Calculated properties

Sn2CuBa (#63) by DFT (r2SCAN) → formation energy -0.50 eV/atom
alpha-Ta2C (P-3m1) by r2SCAN+D4 → formation energy -0.70 eV/atom [lab value: formation enthalpy = -48.5 kcal/mol (298 K)]
CoAgPO4 (#2) by r2SCAN+U → formation energy -1.77 eV/atom
Ga2Ti6C (#123) by DFT (r2SCAN) → formation energy -0.54 eV/atom
SrGa4O7 (C2/c) by r2SCANh → formation energy -2.33 eV/atom
AlCuTeS (#9) by r2SCAN+rVV10 → formation energy -0.64 eV/atom
Sc9Cd3O2 (P-3m1) by DFT (r2SCAN) → formation energy -1.10 eV/atom
DyLi3P2 (#164) by DFT (r2SCAN) → formation energy -1.16 eV/atom
Sc6SbSe4 (Cmcm) by DFT (PBEsol) → formation energy -1.44 eV/atom
V2Bi24O41 (#16) by DFT (r2SCAN) → formation energy -1.45 eV/atom
Sc4GeTe4 (#76) by r2SCAN+rVV10 → formation energy -1.34 eV/atom
WLuO4 (#2) by r2SCAN+U+rVV10 → formation energy -2.87 eV/atom
Ca2Co(SO3)3 (P-1) by r2SCAN+U → formation energy -2.04 eV/atom
Ta4TiB6 (#65) by DFT (r2SCAN) → formation energy -0.94 eV/atom
Ga2Fe5Si (#139) by DFT (r2SCAN) → formation energy -0.12 eV/atom
ScGeSe3 (#36) by HSE06+D3 → formation energy -1.04 eV/atom
Al2BeSiN4 (#121) by r2SCAN+rVV10 → formation energy -1.52 eV/atom
Ca4NaB3N6 (#229) by DFT (r2SCAN) → formation energy -1.28 eV/atom
Pt2Fe (#139) by r2SCAN+rVV10 → formation energy -0.30 eV/atom
SiS (silicon(II) sulfide) (#62) by r2SCAN+rVV10 → formation energy -0.12 eV/atom
SrLa8Ir4 (C2/m) by DFT (r2SCAN) → formation energy -0.63 eV/atom
Ga2GeO5 (#141) by DFT (r2SCAN) → formation energy -1.90 eV/atom
beta-zinc diphosphide (#14) by r2SCAN+rVV10 → formation energy -0.31 eV/atom [lab value: ZnP2 (phase not stated): formation enthalpy = -101.7 kJ/mol, or -0.3513 eV/atom (298 K)]
Si2Se (#59) by optB86b-vdW → formation energy -0.06 eV/atom
Y3SbTe2 (#71) by r2SCAN+rVV10 → formation energy -1.54 eV/atom
Be2Zr3B4 (#12) by DFT (r2SCAN) → formation energy -0.79 eV/atom
delafossite AgLuO2 by r2SCANh → formation energy -2.49 eV/atom
CsAlS2 (C2/c) by DFT (r2SCAN) → formation energy -1.54 eV/atom
Pd8Fe3 (#12) by DFT (r2SCAN) → formation energy -0.15 eV/atom
Mg3Se2S (#164) by DFT (r2SCAN) → formation energy -1.52 eV/atom
Pb3La5Se (#193) by DFT (r2SCAN) → formation energy -1.17 eV/atom
L12-ordered Au3Ag by DFT (r2SCAN) → formation energy -0.06 eV/atom